First-principles data

InAl₂NAs₂ [Cm]; HSE06 (remark: doubtful: it includes the strain energy of another functional's geometry); formation energy -0.49 eV/atom
LiCu₂PSe₄ [I4̄2m]; HSE06; formation energy -0.48 eV/atom
CsIn₄Cl₅ [I4/m]; PBEsol; formation energy -1.00 eV/atom
Pb₄CdTe₅ [Immm]; HSE06; formation energy -0.44 eV/atom
Ba₂LuO₃F [P4/nmm]; r2SCAN; formation energy -3.50 eV/atom
La₂Cu₂GeSn [P6̄m2]; PBEsol; formation energy -0.62 eV/atom
Al₂C [P6₃/mmc]; rev-vdW-DF2; formation energy -0.06 eV/atom
MgCdSn₂P₄ [I4̄]; BEEF-vdW; formation energy -0.22 eV/atom
SrSnS₂ [Cm]; PET-OMAD-S (machine-learned potential); formation energy -1.35 eV/atom
Ir₅RhCo₄ [Amm2]; PET-OMat-S (machine-learned potential); formation energy 0.03 eV/atom
Hf₂ZrSe₃Te₃ [P31m]; rVV10; formation energy -1.03 eV/atom
Ba₄Li₃AgP₄ [Imm2]; HSE06; formation energy -1.00 eV/atom
Zr₃N₄ [C2/m]; SevenNet-l3i5 (machine-learned potential); formation energy -1.53 eV/atom
Y2Sc2O [P4/mmm]; r2SCAN; formation energy -1.24 eV/atom
rock-salt GaN [Fm3̄m]; HSE06 (remark: doubtful: it includes the strain energy of another functional's geometry); formation energy -0.12 eV/atom [measured: GaN (P63mc): formation enthalpy = -37.7 kcal/mol (standard heat of formation extracted from N2 equilibrium pressure curve, equilibrium N2 pressure)]
CaZn₃Ge [I4mm]; PBEsol; formation energy -0.35 eV/atom